Computed values

## aluminium nitride(10-10) surface, film thickness 10.8 Å
MEAM (force field) results
surface formation energy: 1.61 J m⁻²

## MnP-type iridium monosilicide(001) surface, film thickness 6.3 Å
revPBE results
remark: doubtful: it includes the strain energy of another functional's geometry
surface formation energy: 2.06 J m⁻²

## wurtzite boron monophosphide(10-10) surface, film thickness 13.8 Å
PET-OMAD-S (machine-learned potential) results
surface formation energy: 1.75 J m⁻²

## MgBe3O4(010) surface (space group Cm, no. 8), film thickness 4.3 Å
SevenNet-l3i5 (machine-learned potential) results
surface formation energy: 0.95 J m⁻²

## CdZnO2(11-20) surface (space group R3m, no. 160), film thickness 8.3 Å
MACE-MPA-0+D3(BJ) (machine-learned potential) results
surface formation energy: 0.90 J m⁻²

## anti-NiAs-type niobium(III) nitride(11-20) surface, film thickness 4.4 Å
DFT (PBE) results
remark: doubtful: it includes the strain energy of another functional's geometry
surface formation energy: 2.64 J m⁻²

## NaBeAs(11-20) surface (space group P63/mmc, no. 194), film thickness 3.8 Å
DFT (PBEsol) results
surface formation energy: 0.84 J m⁻²

## TaSi3C4(11-20) surface (space group P3m1, no. 156), film thickness 7.8 Å
DFT (PBEsol) results
surface formation energy: 2.39 J m⁻²

## niobium monophosphide(110) surface (space group I41md, no. 109), film thickness 7.0 Å
DFT (PBEsol) results
surface formation energy: 2.52 J m⁻²

## Rb2KCrF6 (space group Fm-3m), (110) surface, 9.5 Å film
DFT (PBE) results
surface formation energy: 0.35 J m⁻²

## CsAg3S2 (space group C2/m), (100) surface, 7.3 Å film
r2SCAN meta-GGA results
remark: doubtful: it includes the strain energy of another functional's geometry
surface formation energy: 0.48 J m⁻²

## zinc tin trioxide(001) surface (space group C2/m, no. 12), film thickness 6.0 Å
optB88-vdW results
remark: doubtful: it includes the strain energy of another functional's geometry
surface formation energy: 0.93 J m⁻²

## GaAl2N3(11-20) surface (space group P3m1, no. 156), film thickness 4.7 Å
DFT (PBEsol) results
surface formation energy: 2.35 J m⁻²

## silicon(IV) oxide(010) surface (space group Cc, no. 9), film thickness 8.8 Å
DFT-LDA results
remark: doubtful: it includes the strain energy of another functional's geometry
surface formation energy: 1.93 J m⁻²
experimental value: SiO2 (amorphous): mean surface energy 0.259 J/m² (296 K, surface in air, HF solution calorimetry)

## CsLuS2(11-20) surface (space group R-3m, no. 166), film thickness 8.1 Å
MACE-MPA-0 (machine-learned potential) results
surface formation energy: 0.46 J m⁻²

## PdCoO2 delafossite(11-20) surface, film thickness 8.4 Å
DFT (PBEsol) results
surface formation energy: 1.77 J m⁻²

## scandium orthoaluminate(11-20) surface (space group R3c, no. 161), film thickness 10.2 Å
DFT (PBE) results
surface formation energy: 1.42 J m⁻²

## hexagonal germanium(IV) oxide(0001) surface, film thickness 9.4 Å
PBEsol+D3 results
surface formation energy: 1.25 J m⁻²

## InGa2N3 (space group Imm2), (010) surface, 15.0 Å film
rev-vdW-DF2 results
remark: doubtful: it includes the strain energy of another functional's geometry
surface formation energy: 1.85 J m⁻²

## γ-lithium aluminium oxide(001) surface, film thickness 9.4 Å
PBE+D3(BJ) results
remark: doubtful: it includes the strain energy of another functional's geometry
surface formation energy: 1.87 J m⁻²

## HgTe (space group F-43m), (110) surface, 11.5 Å film
PET-OMat-S+D3(BJ) (machine-learned potential) results
surface formation energy: 0.27 J m⁻²

## wurtzite aluminium antimonide(11-20) surface, film thickness 6.5 Å
PET-OMat-S (machine-learned potential) results
surface formation energy: 0.50 J m⁻²

## Ga (space group R-3m), (0001) surface, 12.3 Å film
rev-vdW-DF2 results
remark: doubtful: it includes the strain energy of another functional's geometry
surface formation energy: 0.70 J m⁻²
experimental value: Ga (Cmce): mean surface energy 0.77 J/m² (293 K)

## monoclinic hafnium(IV) oxide(010) surface, film thickness 5.2 Å
DFT (PBEsol) results
surface formation energy: 2.68 J m⁻²